Computed values

EuPo (space group Fm-3m)
functional: r²SCAN+rVV10
size of the spin moment per europium atom with spin-orbit interaction included: 6.89 μ_B
total spin magnetization with SOC: 6.99 μB per formula unit

C20H16Br2CuN8S2 (space group P-1)
functional: r²SCAN+rVV10
H 1s orbital occupancy per atom: 0.7
band center ε_1s − E_VBM of occupied H states: -5.77 eV
S 3p orbital occupancy per atom: 3.8
band center ε_3p − E_VBM of occupied S states: -4.37 eV
Br 4p orbital occupancy per atom: 5.6
band center ε_4p − E_VBM of occupied Br states: -1.26 eV

YNi4In (space group F-43m)
functional: r2SCAN
remark: metallic, and in good metals electrons carry most of the heat
electronic contribution to the thermal conductivity at 300 K (Wiedemann–Franz law): 29 W/mK
bulk-to-shear modulus ratio: 2.53
longitudinal sound velocity: 5.14 km s⁻¹
shear-wave speed c_s: 2.61 km s⁻¹
mean sound speed: 2.93 km s⁻¹
Debye temperature: 360 K
lower limit of lattice thermal conductivity: 0.98 W/mK

LaPd2Zn (space group R-3m)
functional: r2SCAN
nearest-neighbour bond length d(Pd–Zn): 2.61 Å
nearest-neighbour bond length d(La–Pd): 3.08 Å

Sr2Pd6InP (space group Pmmn)
functional: r2SCAN
absolute value of eQV_zz/h at the indium nucleus: 468 MHz
highest zero-field quadrupole resonance frequency of the In nuclei: 77.9 MHz
P-site V_zz: 1.77 ×10²¹ V/m²
η_Q(P): 0.93

Rb3Ag2PuCl9 (space group C2/m)
functional: r²SCAN+U
Drude plasma energy ħΩ_p: 0.55 eV
rms electron group velocity at E_F: 0.98 ×10⁵ m/s
interconnect figure of merit ρλ: 174 ×10⁻¹⁶ Ω m²
minimum plasma frequency: 0.48 eV
ω_p,max: 0.59 eV
ρ_0λ along the best axis: 153 ×10⁻¹⁶ Ω m²

Zr4TiCu (space group P4/mmm)
functional: r2SCAN
remark: metallic, and in good metals electrons carry most of the heat
bulk-to-shear modulus ratio: 2.87
longitudinal sound velocity: 4.71 km s⁻¹
shear-wave speed c_s: 2.30 km s⁻¹
mean sound speed: 2.58 km s⁻¹
Debye temperature: 281 K
lower limit of lattice thermal conductivity: 0.69 W/mK

LaY5Rh6 (space group Immm)
functional: r2SCAN
atomic volume: 20.4 A^3/atom